Computed values

According to optB88-vdW//rev-vdW-DF2, the elementary step cyclo[C(CH2CH3)CH2CH2CHCHCH]* → cyclo[C(CH2CH3)CH2CHCHCHCH]* + H* on the Ru(10-11) surface (remark: the same calculation in rev-vdW-DF2 missed its lab check) has an activation barrier relative to the adsorbed reactant of 0.01 eV and an Ea,app (from the gas-phase reactant) of -2.65 eV.
According to optB88-vdW//rev-vdW-DF2, the bond scission of adsorbed HCOO that gives HCO* and O* on molybdenum (321) (remark: the same calculation in rev-vdW-DF2 missed its lab check) has an activation barrier relative to the adsorbed reactant of 0.42 eV.
At the rev-vdW-DF2 level, the reaction Rh(CH3C(O)CHC(CH2)O)(acac)2* → Rh(acac)2* + CH3C(O)CHC(CH2)O* on Rh(111) precovered with 15.9 Si per nm² (1.57 nm² cell, acac: acetylacetonate) (remark: this method missed its lab check on clean surfaces' barriers; the saddle has no imaginary mode on a rigid slab; the saddle is mainly another motion than the bond's breaking) shows an activation barrier relative to the adsorbed reactant of 0.07 eV and an Ea,rev (from separately adsorbed products) of 2.11 eV.
According to optB88-vdW//rev-vdW-DF2, the reaction Ni(iPr-amd)2* → Ni(iPr-amd)* + iPr-amd* on Ni-terminated δ-Ni2Si(100) (axes b < a < c) (iPr-amd: N,N'-diisopropylacetamidinate) (remark: the same calculation in rev-vdW-DF2 missed its lab check; DFT didn't follow the whole path) has an activation barrier relative to the adsorbed reactant of 0.59 eV and an Ea,app (from the gas-phase reactant) of -2.82 eV.
According to r2SCAN+rVV10//rev-vdW-DF2, the reaction AlH(CH3)2* → Al(CH3)2* + H* on Al-terminated Al3Ti(110) (remark: the same calculation in rev-vdW-DF2 missed its lab check) has an activation barrier relative to the adsorbed reactant of 0.47 eV and an Ea,app (from the gas-phase reactant) of -1.23 eV.
At the RPBE//rev-vdW-DF2 level, the bond scission of adsorbed CH3CH(CH2)OH that gives CH3C(CH2)OH* and H* on iridium (111) shows an activation barrier relative to the adsorbed reactant of 0.44 eV.
At the RPBE//rev-vdW-DF2 level, the fragmentation of adsorbed SiHOH into OH and SiH adspecies on Si-terminated t-MoSi2(112) shows an activation barrier relative to the adsorbed reactant of 0.40 eV.
According to optB88-vdW//rev-vdW-DF2, the reaction CO2* → CO* + O* on Si-terminated CoSi2(111) precovered with 3.6 CO per nm² (A = 1.12 nm²) (remark: the same calculation in rev-vdW-DF2 missed its lab check on clean surfaces' barriers) has an activation barrier relative to the adsorbed reactant of 0.70 eV, an Ea,rev (from separately adsorbed products) of 0.21 eV and a coverage-induced shift of the transition-state energy from its clean-surface value, both relative to the gas phase of -0.18 eV.
At the rev-vdW-DF2 level, the bond scission of adsorbed CHCHC that gives CCHC* and H* on nickel (111) (remark: this method missed its lab check) shows an activation barrier relative to the adsorbed reactant of 0.79 eV.
According to rev-vdW-DF2, *Al(CH2CHCH2)Cl2 → *Al(CH2CHCH2)Cl + *Cl on the Al/Ir-terminated IrAl(110) facet (remark: this method missed its lab check) has an activation barrier relative to the adsorbed reactant of 0.24 eV and an Ea,app (from the gas-phase reactant) of -2.66 eV.